| Formula | Symmetry | System | Method | Remark | Result |
|---|---|---|---|---|---|
| Al$_{2}$La$_{8}$Sb$_{2}$Se$_{3}$S | C2/m | - | MACE-MPA-0 (machine-learned potential) | - | volume 30.9 Å³/atom |
| CdHg4SeS4 | P1 | - | PET-OMAD-S (machine-learned potential) | - | energy of formation -0.27 eV/atom |
| Ga$_{4}$AsP$_{2}$Bi | P$\bar{4}$2m | - | SG4 | - | transverse speed of sound in a polycrystal 2.542 km/s; elastic Debye temperature 295.4 K |
| La2Pd5PtSi | Cm | - | N12 | doubtful: it includes the strain energy of another functional's geometry | energy of formation -0.93 eV/atom |
| Zn$_{8}$Ti$_{3}$Hf | P3m1 | neutral Zn-on-Ti antisite defect (ZnTi) (next to 4 Ti and 12 Zn), 36-atom cell | DFT (r2SCAN) | - | density of states within about 0.4 eV of the Fermi level 0.459 states/eV per atom; spin polarisation near the Fermi level 1.35 %; net spin moment of the cell 13.63 μB; largest spin moment on one atom 1.476 μB |
| W$_{4}$NbTa$_{2}$ | Cm | Hf-on-Ta substitution (HfTa) (8-fold site), 1 in 8 | MS-B86bl | - | density of states within about 0.4 eV of the Fermi level 0.700 states/eV per atom |
| Cu$_{3}$Pd$_{5}$ | Cmmm | neutral missing Pd atom (VPd) (site 2 of 3), 32-atom cell | DFT (r2SCAN) | - | density of states within about 0.4 eV of the Fermi level 0.862 states/eV per atom |
| Bi$_{2}$AuSb | R$\bar{3}$m | (10$\bar{1}$0) surface plane, 11.2 Å film | DFT-LDA | doubtful: it includes the strain energy of another functional's geometry | surface energy 0.75 J/m2 |
| GeRhTe$_{3}$ | R$\bar{3}$ | isolated sheet, 1 layer | HSE06+D3 | - | mean distance to the nearest neighbour 2.567 Å; height between the outermost atoms 3.257 Å; lattice constant a 6.738 Å |
| SnInZr | Cmcm | neutral missing Zr atom (VZr), 36-atom cell, from the pure elements | DFT (r2SCAN) | - | defect formation energy 2.02 eV |
| NbWMo3 | I4mm | - | PET-OMat-S (machine-learned potential) | - | bulk modulus 241 GPa |
| hexagonal tungsten carbide | P$\bar{6}$m2 | Mg-on-W substitution (MgW), 6.25% Mg | DFT-LDA | - | density of states within about 0.4 eV of the Fermi level 0.311 states/eV per atom |
| Pt$_{3}$U | P6$_{3}$/mmc | (0001) surface plane, 9.9 Å film | rVV10 | - | net moment 0.42 μB/atom |
| Y2ZrZn3 | P-3m1 | - | PET-OMAD-S (machine-learned potential) | - | lowest optical phonon at the zone centre (negative if imaginary) 79.51 cm⁻¹ |
| AlGaPd$_{2}$Mg$_{4}$ | P$\bar{6}$m2 | (11$\bar{2}$0) surface plane, 4.4 Å film | hybrid DFT (HSE06) | - | work function 3.83 eV |
| In2AlPSb2 | P3m1 | - | DFT (r2SCAN) | - | lattice constant a 4.385 Å; lattice constant c 21.62 Å |
| BiPd$_{4}$Pt$_{4}$ | I4/mmm | (100) surface plane, 8.5 Å film | hybrid DFT (HSE06) | - | work function 4.84 eV |
| Sc8Si3Te4Se | R-3m | Bi substituting for Sc (next to 3 Si and 3 Te), 1 in 16 | DFT (r2SCAN) | - | density of states within about 0.4 eV of the Fermi level 0.332 states/eV per atom |
| CsGaCl3 | P-1 | (010) surface, 13.3 Å film | SevenNet-l3i5 (machine-learned potential) | - | surface energy 0.07 J/m2 |
| GaCsSe$_{2}$ | C2/c | (001) surface plane, 11.3 Å film | HISS | - | theoretical smallest direct gap 3.658 eV |
| Au$_{8}$Ti | I4/mmm | neutral missing Au atom (VAu) (next to 10 Au and 2 Ti), 27-atom cell | DFT (PBEsol) | - | density of states within about 0.4 eV of the Fermi level 0.712 states/eV per atom |
| SnAg$_{2}$BeTe$_{4}$ | I$\bar{4}$2m | (100) surface plane, 6.1 Å film | hybrid DFT (HSE06) | - | theoretical band gap 1.08 eV |
| CoAs$_{2}$O$_{6}$ | P$\bar{3}$1m | (11$\bar{2}$0) surface plane, 7.2 Å film | HISS | not the ground state | largest spin moment on one atom 2.727 μB |
| MoW$_{2}$Ta | Imm2 | - | DFT (r2SCAN) | - | lattice constant a 3.193 Å; lattice constant b 4.519 Å; lattice constant c 9.021 Å; density 16.45 g/cm³; mean distance to the nearest neighbour 2.745 Å; shortest distance between two atoms 2.736 Å |
| CuCaSb | P6$_{3}$/mmc | neutral missing Sb atom (VSb), 24-atom cell | DFT (PBEsol) | - | density of states within about 0.4 eV of the Fermi level 0.211 states/eV per atom |
| Pb$_{2}$MgS$_{2}$Se | P3m1 | (11$\bar{2}$0) surface plane, 6.1 Å film | r²SCAN+rVV10 | doubtful: it includes the strain energy of another functional's geometry | surface energy 0.69 J/m2 |
| Na$_{4}$RbI$_{5}$ | C2/m | (010) surface plane, 4.6 Å film | hybrid DFT (HSE06) | - | surface energy 0.14 J/m2 |
| Al$_{5}$Cu | P4/mmm | - | SCAN+rVV10 | - | density of states within about 0.4 eV of the Fermi level 0.339 states/eV per atom |
| ZnCdTe$_{2}$ | P3m1 | vanadium-on-Zn substitution, 1 in 9 | DFT (r2SCAN) | doubtful: the run may have ended in a false, metastable or unconverged electronic or spin state | substitution energy 0.94 eV |
| TlAg$_{2}$NaSe$_{2}$ | P$\bar{3}$m1 | Br-on-Se substitution (BrSe), 1 in 18 | vdW-DF | doubtful: it includes the strain energy of another functional's geometry | substitution energy -0.39 eV |
| ZnLi$_{3}$Ru$_{2}$Zr$_{6}$ | I4mm | - | DFT (r2SCAN) | - | volume 18.2 Å³/atom |
| TaMoS4 | Pc | sheet, 2 layers | rVV10 | - | cleavage energy 0.51 J/m2 |